Calculated properties

Task: estimate the r2SCAN on r2SCAN+rVV10 geometries result for an unsupported 6-cation-layer ZrO2 (101) slab cleaved from the tetragonal P42/nmc phase (indexed on a 3.6 × 3.6 × 5.2 Å cell, bare, doped with 1 Y for Zr and 1 interstitial H per 45 Å² cell, dopants in the second cation layer) (remark: not checked against measurements).
Answer: solution energy (taking up bixbyite Y2O3 and H2O and giving off monoclinic ZrO2) -0.114 eV per Y and change on doping in the vacuum-level step (face near the dopants minus far face) 0.32 eV

Q: What does LDA on r2SCAN+rVV10 geometries give for an m-HfO2 (111) slab in vacuum (P21/c, 6 cation layers) (bare, doped with 2 Y for Hf and 1 O vacancy per 49 Å² cell, dopants in the middle layers) (remark: not checked against measurements)?
A: The solution energy (taking up bixbyite Y2O3 and giving off monoclinic HfO2) is 0.712 eV per Y and the magnitude of the change on doping in the vacuum-level step is 0.23 eV.